Simulation summary

DFT-PBEsol predicts that LuScRu₂ intermetallic (space group Fm3̄m) has a bulk elastic modulus of 149 GPa.